r2SCAN gives Ge on Cd's site in zinc-blende CdTe (F-43m) (charge +2, atom: Te with 1 Ge at 2.66 Å and 3 Cd at 2.98 Å, 2.7 Å from the defect) a ground-state partial charge on tellurium from Bader analysis of -0.45 e and a change in Te Bader charge relative to the perfect crystal of 0.15 e.